Compound & Case & Functional & Remark & Result \\
\hline
neutral C atom interacting with a neutral Ca atom in vacuum & lowest-energy state found, zero impact parameter, as a function of c.m. collision energy & scalar-relativistic MP2 & not checked against measurements & minimum approach distance at an energy of 1 eV 1.614 angstrom; minimum approach distance at an energy of 3 eV 1.425 angstrom; minimum approach distance at an energy of 10 eV 1.169 angstrom; minimum approach distance at an energy of 30 eV 0.948 angstrom; minimum approach distance at an energy of 100 eV 0.729 angstrom; minimum approach distance at an energy of 300 eV 0.522 angstrom \\
neutral Rb atom interacting with a neutral Cd atom in vacuum & lowest-energy state found, zero impact parameter, as a function of c.m. collision energy & scalar-relativistic ωB97M-V & not checked against measurements & minimum approach distance at an energy of 1000 eV 0.678 angstrom; minimum approach distance at an energy of 3000 eV 0.4771 angstrom \\
neutral H atom interacting with a neutral W atom in vacuum & lowest-energy state found, zero impact parameter, as a function of c.m. collision energy & scalar-relativistic ωB97M-V & not checked against measurements & minimum approach distance at an energy of 300 eV 0.3686 angstrom; minimum approach distance at an energy of 1000 eV 0.2223 angstrom; minimum approach distance at an energy of 3000 eV 0.1287 angstrom \\
neutral Kr atom interacting with a neutral Ba atom in vacuum & lowest-energy state found, zero impact parameter, as a function of c.m. collision energy & scalar-relativistic ωB97M-V & not checked against measurements & minimum approach distance at an energy of 1000 eV 0.697 angstrom; minimum approach distance at an energy of 3000 eV 0.4903 angstrom \\
an isolated pair of neutral Be and Pt atoms & lowest electronic state found, head-on collision, by centre-of-mass energy & scalar-relativistic MP2 & not checked against measurements & minimum approach distance at an energy of 300 eV 0.587 angstrom; minimum approach distance at an energy of 1000 eV 0.3933 angstrom; minimum approach distance at an energy of 3000 eV 0.2521 angstrom \\
an isolated pair of neutral Be and N atoms & lowest electronic state found, head-on collision, by centre-of-mass energy & scalar-relativistic PBE0 & not checked against measurements & minimum approach distance at an energy of 1000 eV 0.170 angstrom; minimum approach distance at an energy of 3000 eV 0.0836 angstrom \\
neutral V atom interacting with a neutral Ba atom in vacuum & lowest-energy state found, zero impact parameter, as a function of c.m. collision energy & scalar-relativistic ωB97M-V & not checked against measurements & minimum approach distance at an energy of 1 eV 2.148 angstrom; minimum approach distance at an energy of 3 eV 1.944 angstrom; minimum approach distance at an energy of 10 eV 1.678 angstrom; minimum approach distance at an energy of 30 eV 1.416 angstrom; minimum approach distance at an energy of 100 eV 1.121 angstrom; minimum approach distance at an energy of 300 eV 0.868 angstrom \\
an isolated pair of neutral Ga and Sn atoms & lowest electronic state found, head-on collision, by centre-of-mass energy & scalar-relativistic CCSD(T) & not checked against measurements & minimum approach distance at an energy of 1 eV 1.973 angstrom; minimum approach distance at an energy of 3 eV 1.845 angstrom; minimum approach distance at an energy of 10 eV 1.626 angstrom; minimum approach distance at an energy of 30 eV 1.382 angstrom; minimum approach distance at an energy of 100 eV 1.115 angstrom; minimum approach distance at an energy of 300 eV 0.886 angstrom \\
an isolated pair of neutral Lu and Bi atoms & lowest electronic state found, head-on collision, by centre-of-mass energy & scalar-relativistic Hartree-Fock & not checked against measurements; lacks spin-orbit coupling, which matters here & minimum approach distance at an energy of 1 eV 2.388 angstrom; minimum approach distance at an energy of 3 eV 2.194 angstrom; minimum approach distance at an energy of 10 eV 1.920 angstrom; minimum approach distance at an energy of 30 eV 1.626 angstrom; minimum approach distance at an energy of 100 eV 1.304 angstrom \\
an isolated pair of neutral Cr and Os atoms & lowest electronic state found, head-on collision, by centre-of-mass energy & scalar-relativistic r2SCAN & not checked against measurements & minimum approach distance at an energy of 300 eV 0.844 angstrom; minimum approach distance at an energy of 1000 eV 0.636 angstrom; minimum approach distance at an energy of 3000 eV 0.4587 angstrom \\
an isolated pair of neutral C and Co atoms & lowest electronic state found, head-on collision, by centre-of-mass energy & scalar-relativistic PBE0 & not checked against measurements & minimum approach distance at an energy of 1000 eV 0.338 angstrom; minimum approach distance at an energy of 3000 eV 0.2097 angstrom \\
neutral B atom interacting with a neutral Cd atom in vacuum & lowest-energy state found, zero impact parameter, as a function of c.m. collision energy & scalar-relativistic LDA & not checked against measurements & minimum approach distance at an energy of 1 eV 1.698 angstrom; minimum approach distance at an energy of 3 eV 1.555 angstrom; minimum approach distance at an energy of 10 eV 1.319 angstrom; minimum approach distance at an energy of 30 eV 1.066 angstrom; minimum approach distance at an energy of 100 eV 0.808 angstrom; minimum approach distance at an energy of 300 eV 0.603 angstrom \\
an isolated pair of neutral Sc and Re atoms & lowest electronic state found, head-on collision, by centre-of-mass energy & scalar-relativistic Hartree-Fock & not checked against measurements; lacks spin-orbit coupling, which matters here & minimum approach distance at an energy of 10 eV 1.609 angstrom; minimum approach distance at an energy of 30 eV 1.340 angstrom; minimum approach distance at an energy of 100 eV 1.071 angstrom \\
neutral F atom interacting with a neutral Si atom in vacuum & lowest-energy state found, zero impact parameter, as a function of c.m. collision energy & scalar-relativistic MP2 & not checked against measurements & minimum approach distance at an energy of 1000 eV 0.3296 angstrom; minimum approach distance at an energy of 3000 eV 0.1987 angstrom \\
neutral I atom interacting with a neutral Bi atom in vacuum & lowest-energy state found, zero impact parameter, as a function of c.m. collision energy & scalar-relativistic r2SCAN & not checked against measurements & minimum approach distance at an energy of 300 eV 1.062 angstrom; minimum approach distance at an energy of 1000 eV 0.794 angstrom; minimum approach distance at an energy of 3000 eV 0.581 angstrom \\
neutral O atom interacting with a neutral Mn atom in vacuum & lowest-energy state found, zero impact parameter, as a function of c.m. collision energy & scalar-relativistic PBE0 & not checked against measurements & minimum approach distance at an energy of 1000 eV 0.3721 angstrom; minimum approach distance at an energy of 3000 eV 0.2309 angstrom \\
neutral Zn atom interacting with a neutral La atom in vacuum & lowest-energy state found, zero impact parameter, as a function of c.m. collision energy & scalar-relativistic ωB97M-V & not checked against measurements & minimum approach distance at an energy of 1 eV 2.308 angstrom; minimum approach distance at an energy of 3 eV 2.063 angstrom; minimum approach distance at an energy of 10 eV 1.733 angstrom; minimum approach distance at an energy of 30 eV 1.433 angstrom; minimum approach distance at an energy of 100 eV 1.125 angstrom; minimum approach distance at an energy of 300 eV 0.883 angstrom \\
neutral Sc atom interacting with a neutral Ta atom in vacuum & lowest-energy state found, zero impact parameter, as a function of c.m. collision energy & scalar-relativistic r2SCAN & not checked against measurements; lacks spin-orbit coupling, which matters here & minimum approach distance at an energy of 1 eV 1.741 angstrom; minimum approach distance at an energy of 3 eV 1.659 angstrom; minimum approach distance at an energy of 10 eV 1.504 angstrom; minimum approach distance at an energy of 30 eV 1.312 angstrom; minimum approach distance at an energy of 100 eV 1.060 angstrom \\
neutral Ge atom interacting with a neutral Os atom in vacuum & lowest-energy state found, zero impact parameter, as a function of c.m. collision energy & scalar-relativistic LDA & not checked against measurements; lacks spin-orbit coupling, which matters here & minimum approach distance at an energy of 1 eV 1.696 angstrom; minimum approach distance at an energy of 3 eV 1.651 angstrom; minimum approach distance at an energy of 10 eV 1.537 angstrom; minimum approach distance at an energy of 30 eV 1.364 angstrom; minimum approach distance at an energy of 100 eV 1.119 angstrom \\
neutral Be atom interacting with a neutral Br atom in vacuum & lowest-energy state found, zero impact parameter, as a function of c.m. collision energy & scalar-relativistic ωB97M-V & not checked against measurements & minimum approach distance at an energy of 1000 eV 0.3262 angstrom; minimum approach distance at an energy of 3000 eV 0.1929 angstrom \\
neutral Xe atom interacting with a neutral Tl atom in vacuum & lowest-energy state found, zero impact parameter, as a function of c.m. collision energy & scalar-relativistic PBE0 & not checked against measurements; lacks spin-orbit coupling, which matters here & minimum approach distance at an energy of 1 eV 2.675 angstrom; minimum approach distance at an energy of 3 eV 2.357 angstrom; minimum approach distance at an energy of 10 eV 1.988 angstrom; minimum approach distance at an energy of 30 eV 1.658 angstrom; minimum approach distance at an energy of 100 eV 1.324 angstrom \\
an isolated pair of neutral Sn and Cs atoms & lowest electronic state found, head-on collision, by centre-of-mass energy & scalar-relativistic Hartree-Fock & not checked against measurements & minimum approach distance at an energy of 1000 eV 0.748 angstrom; minimum approach distance at an energy of 3000 eV 0.535 angstrom \\
neutral C atom interacting with a neutral Mo atom in vacuum & lowest-energy state found, zero impact parameter, as a function of c.m. collision energy & scalar-relativistic LDA & not checked against measurements & minimum approach distance at an energy of 1000 eV 0.3994 angstrom; minimum approach distance at an energy of 3000 eV 0.2559 angstrom \\
an isolated pair of neutral Pd and Os atoms & lowest electronic state found, head-on collision, by centre-of-mass energy & scalar-relativistic PBE0 & not checked against measurements; lacks spin-orbit coupling, which matters here & minimum approach distance at an energy of 1 eV 1.887 angstrom; minimum approach distance at an energy of 3 eV 1.806 angstrom; minimum approach distance at an energy of 10 eV 1.639 angstrom; minimum approach distance at an energy of 30 eV 1.430 angstrom; minimum approach distance at an energy of 100 eV 1.183 angstrom \\
neutral He atom interacting with a neutral B atom in vacuum & lowest-energy state found, zero impact parameter, as a function of c.m. collision energy & scalar-relativistic MP2 & not checked against measurements & minimum approach distance at an energy of 1 eV 1.559 angstrom; minimum approach distance at an energy of 3 eV 1.092 angstrom; minimum approach distance at an energy of 10 eV 0.761 angstrom; minimum approach distance at an energy of 30 eV 0.559 angstrom; minimum approach distance at an energy of 100 eV 0.3646 angstrom; minimum approach distance at an energy of 300 eV 0.2073 angstrom \\
neutral Nb atom interacting with a neutral In atom in vacuum & lowest-energy state found, zero impact parameter, as a function of c.m. collision energy & scalar-relativistic r2SCAN & not checked against measurements & minimum approach distance at an energy of 1 eV 2.120 angstrom; minimum approach distance at an energy of 3 eV 2.002 angstrom; minimum approach distance at an energy of 10 eV 1.772 angstrom; minimum approach distance at an energy of 30 eV 1.505 angstrom; minimum approach distance at an energy of 100 eV 1.200 angstrom; minimum approach distance at an energy of 300 eV 0.937 angstrom \\
neutral O atom interacting with a neutral Hf atom in vacuum & lowest-energy state found, zero impact parameter, as a function of c.m. collision energy & scalar-relativistic MP2 & not checked against measurements & minimum approach distance at an energy of 300 eV 0.670 angstrom; minimum approach distance at an energy of 1000 eV 0.4727 angstrom; minimum approach distance at an energy of 3000 eV 0.3218 angstrom \\
an isolated pair of neutral Y and Ru atoms & lowest electronic state found, head-on collision, by centre-of-mass energy & scalar-relativistic r2SCAN & not checked against measurements & minimum approach distance at an energy of 1000 eV 0.665 angstrom; minimum approach distance at an energy of 3000 eV 0.4725 angstrom \\
neutral Ge atom interacting with a neutral Pd atom in vacuum & lowest-energy state found, zero impact parameter, as a function of c.m. collision energy & scalar-relativistic r2SCAN & not checked against measurements & minimum approach distance at an energy of 1 eV 1.722 angstrom; minimum approach distance at an energy of 3 eV 1.659 angstrom; minimum approach distance at an energy of 10 eV 1.522 angstrom; minimum approach distance at an energy of 30 eV 1.338 angstrom; minimum approach distance at an energy of 100 eV 1.101 angstrom; minimum approach distance at an energy of 300 eV 0.868 angstrom \\
neutral Sn atom interacting with a neutral Lu atom in vacuum & lowest-energy state found, zero impact parameter, as a function of c.m. collision energy & scalar-relativistic MP2 & not checked against measurements & minimum approach distance at an energy of 1 eV 2.152 angstrom; minimum approach distance at an energy of 3 eV 2.012 angstrom; minimum approach distance at an energy of 10 eV 1.778 angstrom; minimum approach distance at an energy of 30 eV 1.524 angstrom; minimum approach distance at an energy of 100 eV 1.232 angstrom \\
neutral Mn atom interacting with a neutral Te atom in vacuum & lowest-energy state found, zero impact parameter, as a function of c.m. collision energy & scalar-relativistic MP2 & not checked against measurements; less sure, as one determinant describes the pair poorly & minimum approach distance at an energy of 30 eV 1.403 angstrom \\
neutral C atom interacting with a neutral F atom in vacuum & lowest-energy state found, zero impact parameter, as a function of c.m. collision energy & scalar-relativistic Hartree-Fock & not checked against measurements & minimum approach distance at an energy of 1 eV 0.968 angstrom; minimum approach distance at an energy of 3 eV 0.930 angstrom; minimum approach distance at an energy of 10 eV 0.844 angstrom; minimum approach distance at an energy of 30 eV 0.721 angstrom; minimum approach distance at an energy of 100 eV 0.559 angstrom; minimum approach distance at an energy of 300 eV 0.4019 angstrom \\